orthorhombic In₈Bi₄SeS₃ in C222 by HISS (remark: doubtful: the cell and its end members may not have kept one structure) → alloy formation enthalpy from the I41/amd parent compounds In₂BiSe and In₂BiS 1.625 meV atom⁻¹